Computed values

With DFT (r2SCAN), we obtain for trigonal TlMgSbBr6 in P312 (external pressure of 1 GPa) a directional harmonic mean hole mass ⟨1/mh*⟩⁻¹ of 1.629 m0.

With hybrid DFT (HSE06), we obtain for Na2InGaSe4 in Amm2 (remark: doubtful) a directional harmonic mean hole mass ⟨1/mh*⟩⁻¹ of 1.450 m0.

Calculations on CaSn2S3 in P-3m1 with DFT (LDA) (remark: doubtful: the gap is so narrow that the bands may be inverted) yield a directional harmonic mean hole mass ⟨1/mh*⟩⁻¹ of 0.157 m0.

With r2SCAN+D3(BJ), we obtain for monoclinic C10H8I2N2Pt in C2/c (external pressure of 1.5 GPa) (remark: doubtful) a directional harmonic mean hole mass ⟨1/mh*⟩⁻¹ of 2.319 m0.

Calculations on C6H5BrN2 in P-1 (at 4 GPa) with r2SCAN+D3(BJ) (remark: doubtful) yield a directional harmonic mean hole mass ⟨1/mh*⟩⁻¹ of 5.751 m0.

With DFT (PBEsol), we obtain for orthorhombic BaPbSn2O6 in Amm2 (under biaxial strain of +1% in the (001) plane) a directional harmonic mean hole mass ⟨1/mh*⟩⁻¹ of 1.330 m0, a strain energy of 2.033 meV per atom and a mean in-plane normal stress in the tension-positive convention of 2.489 GPa.

With GAM, we obtain for rhombohedral CaAl2ZrO6 in R3 a directional harmonic mean hole mass ⟨1/mh*⟩⁻¹ of 1.994 m0.

Calculations on monoclinic Mg3WN4 in C2/m (under biaxial strain of -0.5% in the (001) plane) with DFT (r2SCAN) yield a directional harmonic mean hole mass ⟨1/mh*⟩⁻¹ of 0.775 m0, a strain energy of 0.328 meV per atom and a mean in-plane normal stress in the tension-positive convention of -0.720 GPa.